Compound; Symmetry; Case; Functional; Remark; Result
interstitial H in amorphous In-Mg oxide (In:Mg = 5:1); -; -; HSE06 (relaxed in HSE06); "a learned potential made the glass; not checked against measurements; the RPA puts such levels lower in energy"; standard deviation over sites of the transition level (+1/-1, counting only the hydride at -1) 0.20 eV
MgO; Fm-3m; Hg on Mg's site, net spin 1 μB at charge +1 and 0 μB at charge 0; HISS; "from an extrapolated curve; such barriers missed their lab check, and real ones can be far lower"; classical capture barrier from the configuration-coordinate curves (hole capture at charge 0) 0.03 eV
amorphous In-Ga oxide (In:Ga = 1:2); -; O atom (bonded to 1 In and 2 Ga at 1.82 to 2.09 Å), defect-free, quenched sample 5; r2SCAN with semicore states; "such values missed their lab check; a learned potential made the glass"; quadrupole coupling C_Q of ¹⁷O 3.75 MHz
tantalum hemicarbide; P3̄m1; substitutional Y impurity at the Ta site (YTa); DFT (r2SCAN); -; "Bader charge of Y 1.51 e; magnetic moment of Y 0 μB; relaxation volume 7.9 Å³; shortest Y-C distance 2.35 Å; shortest Y-Ta distance 3.01 Å"
glassy Ga₂O₃; -; reaction Ga-O + NH3 → Ga-NH2 + H-O of one molecule with one Ga-O bond, for one 1.78 Å Ga–O bond chosen for its low-energy transition state, attacked Ga coordinated by 4 O, leaving O by 2 Ga, Ga–O–Ga angle 140°; r2SCAN+rVV10; a learned potential made the glass; "calculated gap of the cell at Γ (before the molecule comes) 2.40 eV; calculated gap of the cell at Γ (with the molecule beside it, before it reacts) 2.49 eV"
bare cubic TaN(100), distorted; -; Cl atom (bonded to Mo) of intact adsorbed MoCl5, coverage 0.65 per nm²; PBEsol ΔSCF on r2SCAN+rVV10 geometries; "not checked against measurements; the thin slab distorts; the surface is metastable, as it has a lower form; may be in another magnetic state; the slab is probably too thin, so it may be 0.4 eV off"; core-level Cl 2p3/2 binding-energy shift (relative to Cl bonded to H in gaseous HCl, after adding the adsorbate-free surface's work function) -6.41 eV
baddeleyite-type hafnium oxide; -; H-vacancy pair (Hᵢ–V_O), O site type: 3 × Hf at mean 2.08 Å, spin polarization 1 μB at q = 0 and 0 μB at q = -1, metastable minimum used for q = -1; DFT (r2SCAN); "one charge is never the lowest (negative U); the host also self-traps holes; such energies were too low in their lab check"; vertical emission energy if radiative (hole capture at charge -1) 2.86 eV
reaction Ir(acac)(CO)* → Ir(CO)* + acac* on Si-terminated IrSi(011) (axes b < a < c); -; acac: acetylacetonate; rev-vdW-DF2; DFT didn't follow the whole path; "Ir-C distance in the transition state (breaking bond) 3.04 Å; magnitude of the transition state's imaginary frequency (rigid slab) 25 cm-1; zero-point correction to the forward barrier -0.04 eV"
(2×1)-reconstructed Ge(100) with one H on every dimer atom after H→F exchange of 6.3 per nm²; -; lateral cell area of 1.28 nm²; r2SCAN+rVV10; this method missed its lab check on level shifts; shift of the vacuum level from the unmodified surface (against the potential deep in the slab) 2.41 eV
normal As-As bond close to the interface between Al₂O₃ and the As-terminated GaAs(001) surface; -; 1.5 Å into the GaAs from interface 2, the lower As-terminated (001) face of GaAs against Al2O3, total charge 0, reaction: As-As + H2O → As-OH + H-As; r2SCAN + transition-state theory with a kT/h prefactor; "one path at one site in one model; may include a change elsewhere in the stack; more than one step, with one saddle converged; not checked against measurements"; "log10 of the zero-point-corrected forward rate per second (at 125 °C) -18.5; log10 of the zero-point-corrected forward rate per second (at 400 °C) -5.4; log10 of the zero-point-corrected reverse rate per second (at 125 °C) -5.0; log10 of the zero-point-corrected reverse rate per second (at 400 °C) 2.5"
diamond(111), with one H on each top C atom; -; band of the C-H stretch of CH bonded to three C (16 modes per cell), 0.9 nm² cell; DFT-PBEsol; "not checked against measurements; rough, from few k-points"; infrared intensity (per cell, summed over both in-plane directions) 0.0 km/mol
M-phase (P21/c) ZrO₂ (1̄11) film with 6 layers of metal ions and vacuum on both sides; -; with 2 H2O taken up on each face, doped with 2 N for O and 1 O vacancy per 44 Å² cell, dopants in the second cation layer; one-shot HSE06 on r2SCAN+rVV10 orbitals and geometries; the same calculation in r2SCAN+rVV10 missed its lab check; segregation energy from the film's middle (negative if favorable) -0.013 eV per N
bare Cu(100); -; "surface Cu atom (bonded to 8 Cu, and to Cl and Hf of the adsorbate; 0.1 Å above the adsorbate-free surface's top heavy atom; one of 4 alike) beside intact adsorbed HfCl4, coverage 0.99 per nm²"; r2SCAN ΔSCF on r2SCAN+rVV10 geometries; its lab check passed, but had no case like this; "core-level Cu 2p3/2 binding energy (from the Fermi level, calibrated to one measured line) 932.51 eV; core-level Cu 2p3/2 binding-energy shift (relative to the substrate's own line) -0.30 eV; initial-state part of the Cu 2p3/2 shift (relative to the substrate's own line) -0.47 eV; final-state (screening) part of the Cu 2p3/2 shift (relative to the substrate's own line) 0.17 eV"
hafnium silicate; I4₁/amd; Mn interstitial (Mnᵢ); DD-RSH-CAM; "a lower state may be missing; less sure for a partly filled d or f shell; this method missed its lab check"; "transition level above valence band (+1/0) 6.97 eV; transition level below conduction band (+1/0) 1.92 eV; transition level above valence band (0/-1) 8.11 eV; transition level below conduction band (0/-1) 0.79 eV; transition level above valence band (-1/-3) 8.35 eV; transition level below conduction band (-1/-3) 0.54 eV"
the reaction MoF5* → MoF4* + F* on Si-terminated Mo3Si(110) precovered with 14.8 H per nm²; -; 1.35 nm² cell; optB88-vdW//rev-vdW-DF2; "the same calculation in rev-vdW-DF2 missed its lab check on clean surfaces' barriers; the layer rearranges into a higher form than its reference, and a lower one may exist; further bonds break past the saddle"; "energy of the transition state relative to the gas-phase reactant -2.14 eV; energy of the transition state less that on the clean surface, both relative to the gas 0.56 eV"
free-standing θ-Al₂O₃(001) slab (C2/m) with 5 cation layers; -; indexed with a = 11.8 Å, b = 2.9 Å, c = 5.6 Å, no adsorbates; one-shot HSE06 on r2SCAN+rVV10 orbitals and geometries; "not checked against measurements; the k-mesh can miss a band edge"; electron affinity (from the bulk band edge, face with the higher vacuum level) 4.40 eV
wurtzite GaN; P63mc; Ca on Ga's site next to Sc on Ga's site, charge +1, spin 1, about Cs symmetry, nucleus: Ga with 4 N at 1.93 to 1.96 Å, 1.96 Å from the atom with the most spin, mean of 2 alike; hybrid DFT (HSE06); -; "quadrupole coupling eQVzz/h of ⁶⁹Ga 22.6 MHz; field-gradient asymmetry η 0.16; net spin on the atom (in its Voronoi cell) -0.008 electrons; net s spin on the atom (in its PAW sphere) -0.006 electrons; net p spin on the atom (in its PAW sphere) -0.012 electrons; net d spin on the atom (in its PAW sphere) 0.009 electrons"
N incorporated in place of trivalent C (bonded to three Si) near the interface between SiO₂ and basal-plane 4H-SiC; -; interface 2 (SiO₂ on the carbon face, (0001̄), of 4H-SiC), 0.9 Å into the 4H-SiC; hybrid DFT (HSE06); "one site in one model; not checked against measurements"; passivation reaction energy (negative if exothermic) exchanging atoms with N2 molecules and graphite (Fermi level at mid-gap of 4H-SiC) -3.20 eV
Al2Sc; Fd-3m; free-standing 0.69 nm thick (100) film, 7 atomic layers, both faces Al-terminated, 300 K, current along the more conductive in-plane <110> axis; DFT (r2SCAN); "not checked against measurements; the relaxation wasn't fully converged; magnetic here, unlike the bulk, perhaps spuriously; functionals differ widely on its moments"; "ballistic conductance per width 3.30 G₀/nm; ballistic conductance per cross-sectional area 0.369 ×10¹⁵ S/m²; ratio to the bulk's ballistic conductance per area 0.678; ratio to the bulk's conductivity (at the same constant relaxation time) 0.524; share of the ballistic conductance in the majority spin channel 49 %"
oxygen vacancy near the GeO₂/Ge(001) interface; -; a-GeO₂ side, 0.9 Å from interface 2, site with 2 Ge nearest neighbors; hybrid DFT (HSE06); "one site in one model; one charge is only metastable; this method missed its lab check"; "vertical level above valence band of Ge (charge +2 to +1) 0.48 eV; relaxation energy after the vertical transition (charge +2 to +1) 0.59 eV; mass-weighted displacement ΔQ between the charge states (+2/+1) 9.6 amu^½ Å"
adsorbed SiBr₃I on Si–Ti-terminated C54-TiSi₂(131) (lattice constants ordered a < b < c); -; -; RPBE//rev-vdW-DF2; "the same calculation in rev-vdW-DF2 missed its lab check; an adsorbate has partly split; some starts fell apart, so it may be short-lived"; "adsorption energy (negative if bound) -1.03 eV; formation energy (against HBr(g), SiH4(g), HI(g) and H2(g)) -3.58 eV"
Al at the coincidence boundary between W (001) and TiN (001); -; areal solute density 1/0.80 nm⁻², commensurate 8:9 surface cells, θ = 45°, ε(TiN) = -0.2%, -0.2%; DFT (r2SCAN); "not checked against measurements; an idealized interface, with no sites tried inside the TiN"; segregation energy from a substitutional site in bulk W (negative if bound) (most stable site) -1.00 eV
amorphous InZnO_x (In/Zn = 1/5); -; "Zn atom (bonded to 4 O; 3.40 Å from the defect) at an O vacancy holding one H (charge +1; as H on metal; the missing O was bonded to 4 Zn; nearest metals Zn at 1.9 Å, Zn at 2.0 Å, Zn at 2.2 Å, Zn at 2.3 Å and Zn at 2.7 Å)"; DFT (r2SCAN); "not checked against measurements; a learned potential made the glass; without the cell's charged background, about 0.2 eV higher per unit of positive charge; with the core hole its sign may differ"; "initial-state Zn 1s binding-energy shift (relative to its element's mean in the defect-free film) -0.06 eV; initial-state Zn 1s binding-energy shift (relative to the same atom without the defect) 0.04 eV"
N on O's site near the interface of SiO2 on the polar faces of Al0.25Ga0.75N; -; 1.2 Å into the amorphous SiO2 from interface 2, the N face, (000-1), of Al0.25Ga0.75N against SiO2, at a site bonded to 2 Si; DFT (r2SCAN); "one site in one model; includes a wider rearrangement of the stack; not converged with the cell's size; the same calculation in HSE06 missed its lab check"; "effective correlation energy U (charge +1) 1.95 eV; effective correlation energy U (charge 0) -0.68 eV"
zinc blende indium phosphide; -; vacancy-Si pair (VIn–SiIn), charge -1, spin 1/2, about C1 symmetry, nucleus: P with 3 In at 2.51 to 2.53 Å, 3.95 Å from the atom with the most spin; hybrid DFT (HSE06); -; "net spin on the atom (in its Voronoi cell) 0.026 electrons; net s spin on the atom (in its PAW sphere) 0.003 electrons; net p spin on the atom (in its PAW sphere) 0.013 electrons"
gaseous NbF5(CO); -; name: carbonylpentafluoroniobium; binary-encounter-Bethe (BEB) theory on Hartree-Fock orbitals with an ωB97M-V threshold; "not checked against measurements; its ionization threshold is unsure"; total electron-impact ionization cross section at 15 eV 0.0174 Å²
amorphous In-Ga-Zn-O (In:Ga:Zn = 1:1:4); -; "O atom (bonded to 1 In, 1 Ga and 1 Zn; 1.70 Å from the defect) at interstitial H (charge -1; as a hydroxyl; nearest metals Zn at 2.4 Å, Ga at 2.6 Å, Zn at 2.6 Å, Ga at 2.7 Å and Zn at 2.8 Å)"; DFT (r2SCAN); "such values missed their lab check; a learned potential made the glass; the structure isn't a minimum in HSE06; it may ionize in a larger cell; metals trap two of the electrons, and in HSE06 such forms are almost never as stable as charge +1; includes a lasting rearrangement of the glass"; "quadrupole coupling C_Q of ¹⁷O 3.39 MHz; field-gradient asymmetry η 0.22"
amorphous InGaZnO4 with 6.9 OH per nm²; -; "band of the skeletal bend at Al bonded to two Cl and two O (mixed with the In-O stretch of OH bonded to Al and In; one mode per cell) at the reacting site before the step O-H* + O-AlCl2* → (O)2AlCl* + HCl (earlier: AlCl3 monomer binds at O-H and loses Cl as HCl), 1.2 nm² cell"; DFT-PBEsol; "not checked against measurements; one small patch, and a learned potential made the glass; other bonds also changed, which the equation doesn't show; less sure, as it couples to atoms that were held; rough, from few k-points"; infrared intensity (per cell, summed over both in-plane directions) 93 km/mol
ZrSi2; Cmcm; neutral Si vacancy; optB86b-vdW on r2SCAN geometries; not checked against measurements; formation energy (against bulk Si) 1.02 eV
one Sn atom on free-standing monolayer 1H-WSe2 with two neighbouring empty Se columns; -; -; rev-vdW-DF2 on r2SCAN+rVV10 geometries; "not checked against measurements; leaving the opening costs more"; "barrier to pass through the sheet from where it lands 1.57 eV; barrier to pass through the sheet from its deepest site 1.62 eV"
silicon; Fd3̄m; positive (interstitial-type) Frank partial with an Ag interstitial, Burgers vector 1/3⟨111⟩, line along ⟨110⟩, fault plane (111), core structure: 5/7 ring, with every atom fourfold, one defect per 15.4 Å of line; DFT (r2SCAN); this method missed its lab check; "binding energy to the dislocation (positive if they attract, Fermi level 0.16 eV above the valence band) 1.05 eV; binding energy to the dislocation (positive if they attract, Fermi level 0.42 eV above the valence band) 1.12 eV"
the aqueous equilibrium [WO3(OH)]⁻ + C2H5NO2 ⇌ [WO2(C2H4NO2)(OH)2]⁻; -; ligand, in any protonation state: acetohydroxamate; ωB97M-V/SMD//B3LYP-D4 with 12 explicit outer waters; not checked against measurements, and ωB97M-V/SMD's mean absolute error on binding constants is 2.5 log units; "log10 of the equilibrium constant at 25 °C 5.4; standard Gibbs energy of reaction at 25 °C -31.0 kJ/mol"